F/Mo(100) at a coverage of 5.1 atoms/nm², recoil ejection of MoF from the surface, single trajectory, E_recoil = 7.331 eV, whole-group kick of MoF (shared ligands counted) outward along the surface normal, 9 Mo-Mo + 1 F-Mo anchoring bonds, Mo depth 1.48 Å below the highest atom, 0.79 nm² cell at 0 K by r2SCAN molecular dynamics => outward normal displacement Δz of MoF at 15.75 fs 0.53 Å, outward normal displacement Δz of MoF at 32.95 fs 1.04 Å, outward normal displacement Δz of MoF at 52.31 fs 1.53 Å, outward normal displacement Δz of MoF at 75.2 fs 2.02 Å, outward normal displacement Δz of MoF at 104.62 fs 2.53 Å, outward normal displacement Δz of MoF at 140.58 fs 3.02 Å